[PBEsol + Landauer transport] C interstitial solute at the 64° (8 9̄ 1 12)/(3 2 5̄ 1̄8) asymmetric GB in hcp-Ru, site ranked 32 of 106 by stability with a machine-learned interatomic potential (1 = most stable), 0.8 solute atoms/nm² (remark: the same calculation in r2SCAN missed its lab check on pure metals' clean boundaries): excess specific resistance relative to the clean boundary = 0.022 fΩ m², specific resistance (resistance × area) = 0.713 fΩ m², mean electron reflectance with the (8 9̄ 1 12) grain as the incident side = 54.1 %, mean electron reflectance with the (3 2 5̄ 1̄8) grain as the incident side = 56.0 %, Landauer conductance per unit cross-sectional area = 0.7719 ×10¹⁵ S/m²
[LAK + Landauer transport] Si at the Σ17 (410)[001] symmetric tilt grain boundary in fcc Cu, on Cu sites, solute coverage 1.26 atoms/nm² (remark: the same calculation in r2SCAN missed its lab check on pure metals' clean boundaries; may not be converged): excess specific resistance relative to the clean boundary = 0.052 fΩ m², specific resistance (resistance × area) = 0.186 fΩ m², electron reflection coefficient R (mean) = 17.4 %, Landauer conductance per unit cross-sectional area = 0.9358 ×10¹⁵ S/m²
[r2SCAN + Landauer transport] Co at the Σ7 (321) symmetric tilt boundary with a [1̄11] tilt axis in bcc tungsten, on W sites, solute coverage 1.06 atoms/nm² (remark: this method missed its lab check on pure metals' clean boundaries; what a magnetic solute adds depends strongly on the functional; the functionals differ on the solute's moment; may not be converged): excess specific resistance relative to the clean boundary = 0.060 fΩ m², specific resistance (resistance × area) = 1.24 fΩ m², electron reflection coefficient R (mean) = 50.7 %, Landauer conductance per unit cross-sectional area = 0.4099 ×10¹⁵ S/m²
[r2SCAN + Landauer transport] Mn-doped Σ7 (321)[1̄11] symmetric tilt grain boundary of fcc Rh, on Rh sites, solute coverage 1.23 atoms/nm² (remark: this method missed its lab check on pure metals' clean boundaries; what a magnetic solute adds depends strongly on the functional; may not be converged): excess specific resistance relative to the clean boundary = 0.038 fΩ m², specific resistance (resistance × area) = 0.541 fΩ m², electron reflection coefficient R (mean) = 55.6 %, Landauer conductance per unit cross-sectional area = 1.027 ×10¹⁵ S/m²
[PBEsol + Landauer transport] bcc Mo Σ9 (114)[11̄0] symmetrical tilt grain boundary containing B, interstitial impurity, 1.19 impurity atoms per nm² (remark: the same calculation in r2SCAN missed its lab check on pure metals' clean boundaries; may not be converged): excess specific resistance relative to the clean boundary = -0.016 fΩ m², specific resistance (resistance × area) = 0.825 fΩ m², electron reflection coefficient R (mean) = 51.1 %, Landauer conductance per unit cross-sectional area = 0.6199 ×10¹⁵ S/m²
[PBEsol + Landauer transport] substitutional Cl (on Ti) at the (101) twin interface in Strukturbericht C54 TiSi₂, 2.49 solute atoms per nm², axes named a < b < c (remark: the same calculation in r2SCAN missed its lab check on pure metals' clean boundaries; may not be converged): excess specific resistance relative to the clean boundary = 1.11 fΩ m², specific resistance (resistance × area) = 2.08 fΩ m², electron reflection coefficient R (mean) = 57.2 %, Landauer conductance per unit cross-sectional area = 0.2751 ×10¹⁵ S/m²
[LAK + Landauer transport] Si at the Σ3(112)[11̄0] symmetric tilt GB in fcc Ir, on Ir sites, solute coverage 1.38 atoms/nm² (remark: the same calculation in r2SCAN missed its lab check on pure metals' clean boundaries; may not be converged): excess specific resistance relative to the clean boundary = 0.072 fΩ m², specific resistance (resistance × area) = 0.675 fΩ m², electron reflection coefficient R (mean) = 57.0 %, Landauer conductance per unit cross-sectional area = 0.8434 ×10¹⁵ S/m²
[LAK + Landauer transport] Ag substituting for Al at the Σ5 (310)[001] symmetric tilt grain boundary in CsCl-type RuAl, 1.18 solute atoms per nm² (remark: the same calculation in r2SCAN missed its lab check on pure metals' clean boundaries; may not be converged): excess specific resistance relative to the clean boundary = 0.14 fΩ m², specific resistance (resistance × area) = 2.71 fΩ m², electron reflection coefficient R (mean) = 77.9 %, Landauer conductance per unit cross-sectional area = 0.2875 ×10¹⁵ S/m²
[LAK + Landauer transport] L12 Al₃Sc Σ5 (310)[001] STGB containing P substituted for Sc, 0.95 solutes per nm² of boundary (remark: the same calculation in r2SCAN missed its lab check on pure metals' clean boundaries; may not be converged): excess specific resistance relative to the clean boundary = 0.29 fΩ m², specific resistance (resistance × area) = 2.10 fΩ m², electron reflection coefficient R (mean) = 54.8 %, Landauer conductance per unit cross-sectional area = 0.2611 ×10¹⁵ S/m²
[PBEsol + Landauer transport] Zn substituting for Si at the (110) twin boundary in MnP-type NiSi, 2.94 solute atoms per nm² (remark: the same calculation in r2SCAN missed its lab check on pure metals' clean boundaries; may not be converged): excess specific resistance relative to the clean boundary = 0.18 fΩ m², specific resistance (resistance × area) = 1.32 fΩ m², electron reflection coefficient R (mean) = 44.9 %, Landauer conductance per unit cross-sectional area = 0.3395 ×10¹⁵ S/m²
[LAK + Landauer transport] symmetric Σ9 (221)[11̄0] tilt boundary with P-for-Ni substitution in NiAl (CsCl prototype), 1.35 solutes per nm² of boundary (remark: the same calculation in r2SCAN missed its lab check on pure metals' clean boundaries; a lower structure may exist; may not be converged): excess specific resistance relative to the clean boundary = -0.030 fΩ m², specific resistance (resistance × area) = 1.15 fΩ m², electron reflection coefficient R (mean) = 54.8 %, Landauer conductance per unit cross-sectional area = 0.4784 ×10¹⁵ S/m²